[r2SCAN with HSE06 band edges] velikite (Cu2HgSnS4), Li substitutional on Hg: trap level Et − Ev (0/−1) = 0.03 eV, trap depth Ec − Et (0/−1) = 0.66 eV
[HSE06] Cd1 Cu2 Se3 Si1 Te1 (Cm), missing Cu atom: trap level Et − Ev (0/−1) = 0.06 eV, trap depth Ec − Et (0/−1) = 1.32 eV
[r2SCAN] hafnia (Pca21), Si–Zr complex (Si(Hf)–Zr(Hf)): trap level Et − Ev (+1/0) = 0.29 eV, trap level Et − Ev (0/−1) = 4.10 eV, trap level Et − Ev (−1/−2) = 4.35 eV
[HSE06] calcium thiocyanate (C2/c), Eu substitutional on Ca: trap level Et − Ev (+1/0) = 0.92 eV, trap depth Ec − Et (+1/0) = 3.68 eV
[r2SCAN with HSE06 band edges] La2Ag2O2TeSe (P4mm), N on Se's site (remark: further charges may be stable): trap level Et − Ev (0/−1) = 0.35 eV, trap depth Ec − Et (0/−1) = 1.70 eV
[r2SCAN+rVV10 with HSE06 band edges] zirconium molybdate (C2/m), N substitutional on O, on the 4i (0.39, 0, 0.63) site (remark: further charges may be stable): trap level Et − Ev (+3/−1) = 2.17 eV, trap depth Ec − Et (+3/−1) = 2.12 eV
[DD-RSH-CAM] Ba4 S3 Se1 (Cmmm), missing S atom, 4e site (0.25, 0.25, 0) (remark: further charges may be stable): trap level Et − Ev (+2/+1) = 2.36 eV, trap depth Ec − Et (+2/+1) = 1.36 eV, trap level Et − Ev (+1/0) = 3.49 eV, trap depth Ec − Et (+1/0) = 0.22 eV
[r2SCAN with HSE06 band edges] Ba8Al10O5(BO3)12 (P-1), Mg on Al's site, site 2i at 0.4 0.37 0.19 (remark: further charges may be stable): trap level Et − Ev (0/−1) = 1.81 eV, trap depth Ec − Et (0/−1) = 4.44 eV
[HSE06] 3C-SiC (F-43m), O on C's site next to a vacancy of C: trap level Et − Ev (+4/+3) = 0.31 eV, trap depth Ec − Et (+4/+3) = 1.91 eV, trap level Et − Ev (+3/+2) = 0.40 eV, trap depth Ec − Et (+3/+2) = 1.83 eV, trap level Et − Ev (+2/+1) = 1.39 eV, trap depth Ec − Et (+2/+1) = 0.84 eV
[PBE0] alpha-quartz SiO2 (P3221), C on Si's site next to interstitial H: trap level Et − Ev (+1/−1) = 5.35 eV
[HSE06] Mg2CdSe3 (Cc), Mg vacancy, site 4a at 0 0.08 0 (remark: further charges may be stable): trap level Et − Ev (+2/0) = 0.87 eV, trap depth Ec − Et (+2/0) = 2.02 eV, trap level Et − Ev (0/−2) = 1.31 eV, trap depth Ec − Et (0/−2) = 1.58 eV
[r2SCAN+rVV10 with HSE06 band edges] α-vanadium(V) oxide (Pmmn), Mo substitutional on vanadium (remark: further charges may be stable): trap level Et − Ev (+1/0) = 2.68 eV, trap depth Ec − Et (+1/0) = 0.58 eV
[HSE06] Li4WO5 (P-1), Tb on Li's site, site 2i at 0.07 0.19 0.7 (remark: 4f levels left out): trap level Et − Ev (+2/0) = 3.85 eV, trap depth Ec − Et (+2/0) = 1.21 eV, trap level Et − Ev (0/−2) = 4.11 eV, trap depth Ec − Et (0/−2) = 0.95 eV
[r2SCAN+rVV10 with HSE06 band edges] As1 Cd2 P3 Sn2 (C2), Li substitutional on Cd: trap level Et − Ev (0/−1) = 0.02 eV, trap depth Ec − Et (0/−1) = 0.94 eV
[r2SCAN with HSE06 band edges] magnesium scandium selenide spinel, Li substitutional on Mg: trap level Et − Ev (0/−1) = 0.06 eV, trap depth Ec − Et (0/−1) = 1.98 eV
[r2SCAN] wurtzite AlN (P63mc), Hf on Al's site next to Zn on Al's site (remark: at or just beyond a band edge in HSE06): trap level Et − Ev (−1/−2) = 5.33 eV